Computed values

| Crystal | System | Theory | Remark | Result |
|---|---|---|---|---|
| OH-terminated amorphous SiO$_{2}$ (4.1 OH nm⁻²) | reaction O-H* + Hf(MeCp)2Me(OMe) → O-Hf(MeCp)2Me* + MeOH (Hf(MeCp)2Me(OMe) = methoxo(methyl)bis(methylcyclopentadienyl)hafnium) at a full inhibitor layer of bis(dimethylamino)dimethylsilane (bound by SiMe2(NMe2)2 + H* → SiC4H12N* + C2H7N; 2.1 per nm²), less one molecule per cell,, 1.45 nm² surface unit cell | HSE06-D3(BJ)//r2SCAN+rVV10 | not checked against measurements; one patch of a glass that a learned potential made; the reference layer relaxed to a lower form; the slab has a lower form | transition-state energy (relative to the separated reactants) -0.26 eV; activation barrier (from the adsorbed state) 0.77 eV; shift of the transition-state energy by the inhibitor (inhibited less uninhibited surface, each at its best site) 0.68 eV; reaction energy (from the separated reactants to the adsorbed products) -0.50 eV; reaction energy (from the separated reactants to the separated products) -0.55 eV |
| a-Si$_{3}$N$_{4}$ surface bearing 4.3 NH$_{2}$ groups and 4.3 NH groups per nm² | reaction [C5H7O2]* + HfCp2Me2 → Me* + [C5H7O2]Hf(C5H5)2Me (HfCp2Me2 = bis(cyclopentadienyl)dimethylhafnium) at a full inhibitor layer of acetylacetone (enol) (bound by Hacac + NH2* → C5H7O2* + NH3; 3.4 per nm²), less one molecule per cell,, 1.16 nm² surface unit cell | HSE06-D3(BJ)//r2SCAN+rVV10 | not checked against measurements; from a constrained structure, not a true saddle; its edge-sharing tetrahedra may be unusually reactive; one patch of a glass that a learned potential made; the slab has a lower form | transition-state energy (relative to the separated reactants) 3.77 eV; activation barrier (from the adsorbed state) 4.57 eV |
| OH-terminated amorphous Al$_{2}$O$_{3}$ (7.2 OH nm⁻²) | reaction [C2H3O2]* + Hf(NMe2)4 → NMe2* + [C2H3O2]Hf(NMe2)3* (Hf(NMe2)4 = tetrakis(dimethylamido)hafnium) at a full inhibitor layer of acetic acid (bound by AcOH + OH* → C2H3O2* + H2O; 5.4 per nm²), less one molecule per cell,, 1.11 nm² surface unit cell | rev-vdW-DF2//r2SCAN+rVV10 | not checked against measurements; one patch of a glass that a learned potential made; the reference layer relaxed to a lower form; the slab has a lower form | transition-state energy (relative to the separated reactants) 0.93 eV; activation barrier (from the adsorbed state) 1.81 eV |
| clean (110) facet of Mo | reaction Mo(CO)6 → Mo(CO)6* (between the inhibitors) at a full inhibitor layer of pyridine (bound by pyridine → C5H4N* + ½ H2; 4.6 per nm²), less one molecule per cell,, 1.54 nm² surface unit cell | optB88-vdW//r2SCAN+rVV10 | not checked against measurements; the top may be a constrained point on the way into the layer | transition-state energy (relative to the separated reactants) -0.22 eV |
| OH-terminated amorphous HfO$_{2}$ (6.7 OH nm⁻²) | reaction [C6H5N]H* + Hf(NEtMe)4 → [C6H5N]Hf(NEtMe)3* + HNEtMe (Hf(NEtMe)4 = tetrakis(ethylmethylamido)hafnium) at a full inhibitor layer of aniline (bound by aniline + OH* → C6H6N* + H2O; 4.2 per nm²), less one molecule per cell,, 1.19 nm² surface unit cell | ωB97M-V//r2SCAN+rVV10 | not checked against measurements; one patch of a glass that a learned potential made | transition-state energy (relative to the separated reactants) 0.05 eV; reaction energy (from the separated reactants to the adsorbed products) -0.43 eV; reaction energy (from the separated reactants to the separated products) -0.11 eV |
| clean (110) facet of W | reaction RuCp2 → C10H9Ru* + H* (by C-H scission; RuCp2 = bis(cyclopentadienyl)ruthenium), 1.13 nm² surface unit cell | r2SCAN+rVV10 | this method missed its lab check on barriers; crowded by its periodic images | transition-state energy (relative to the separated reactants) -3.43 eV |
| clean (0001) facet of Ru | reaction Ru(tmm)(CO)3 → Ru(tmm)(CO)2* + CO* (Ru(tmm)(CO)3 = tricarbonyl(trimethylenemethane)ruthenium) at a full inhibitor layer of butylamine (bound by BuNH2 → C4H10N* + ½ H2; 2.5 per nm²), 1.57 nm² surface unit cell | rev-vdW-DF2//r2SCAN+rVV10 | not checked against measurements; from a constrained structure, not a true saddle; the inhibitors move aside, over an unknown barrier; the top may be a constrained point on the way into the layer | transition-state energy (relative to the separated reactants) 0.69 eV; shift of the transition-state energy by the inhibitor (inhibited less uninhibited surface, each at its best site) 4.02 eV |
| bare TiN(100) | reaction MoO2Br2 → MoO2Br* + Br* at a full inhibitor layer of butanethiol (bound by BuSH → C4H9S* + ½ H2; 5.6 per nm²), 1.78 nm² cell | r2SCAN+rVV10 | not checked against measurements; from a constrained structure, not a true saddle; other bonds change too; the inhibitors move aside, over an unknown barrier; the reference layer relaxed to a lower form; the top may be a constrained point on the way into the layer | transition-state energy (relative to the separated reactants) 0.67 eV; shift of the transition-state energy by the inhibitor (inhibited less uninhibited surface, each at its best site) 4.87 eV |
| OH-terminated amorphous Ta$_{2}$O$_{5}$ (4.7 OH nm⁻²) | reaction O-H* + MoO2Cl2 → O-MoOCl2(OH)* at a full inhibitor layer of butylphosphonic acid (bound by BuPO3H2 + OH* → PC4H10O3* + H2O; 4.7 per nm²), less one molecule per cell,, 1.27 nm² surface unit cell | rev-vdW-DF2//r2SCAN+rVV10 | not checked against measurements; a surface atom is drawn up, over an unknown barrier; an unconfirmed saddle; one patch of a glass that a learned potential made; the reference layer relaxed to a lower form; the slab has a lower form | transition-state energy (relative to the separated reactants) 1.06 eV; activation barrier (from the adsorbed state) 2.06 eV; shift of the transition-state energy by the inhibitor (inhibited less uninhibited surface, each at its best site) 2.49 eV |
| clean (010)-oriented β-Ga$_{2}$O$_{3}$ slab | ligand transfer O* + MoF6 → O-MoF5* + F*, which hands F to a top Ga atom (originally bonded to 3 O), surface unit cell of 1.37 nm² | r2SCAN+rVV10 | not checked against measurements; the surface is metastable, as it has a lower form | transition-state energy (relative to the separated reactants) -2.48 eV; reverse barrier 0.23 eV |
| bare Cu(111) | reaction HfCl4 → HfCl3* + Cl* at a full inhibitor layer of pyrrole (bound by pyrrole → C4H4N* + ½ H2; 4.0 per nm²), less one molecule per cell,, 1.48 nm² cell | optB88-vdW//r2SCAN+rVV10 | not checked against measurements; an unconfirmed saddle; the inhibitors move aside, over an unknown barrier | transition-state energy (relative to the separated reactants) -0.70 eV; activation barrier (from the adsorbed state) 1.11 eV; shift of the transition-state energy by the inhibitor (inhibited less uninhibited surface, each at its best site) 0.00 eV |
| hydrogenated amorphous SiC with 42 atomic percent hydrogen (simulated as Si$_{40}$C$_{44}$H$_{60}$) | reaction Si-CH3 + HF → Si-F + CH4 of one molecule with one Si-CH3 bond, lowest identified by screening such bonds | PBE0-D3(BJ) on r2SCAN+rVV10 geometries | barely checked against measurements; the glass is a bond-switching model; probably about 0.2 eV too low, to judge by coupled cluster on molecules | transition-state energy (relative to the free gas and the empty glass) 1.26 eV |
| amorphous SiCN:H with a hydrogen content of 39 at.% (simulation cell Si$_{36}$N$_{22}$C$_{28}$H$_{54}$) | reaction Si-C + H2O → Si-OH + H-C of one molecule with one Si-C bond, at one 1.91 Å Si–C bond selected for a low transition-state energy, attacked Si coordinated by 1 N and 3 C, leaving C by 4 Si at 99°, 102° and 108° to that bond | r2SCAN+rVV10 | barely checked against measurements; the glass is a bond-switching model; other bonds change too; probably about 0.2 eV too low, to judge by coupled cluster on molecules; the highest of 3 saddles | transition-state energy (relative to the free gas and the empty glass) 0.83 eV; activation barrier (from the molecule's lowest state beside the bond) 1.07 eV |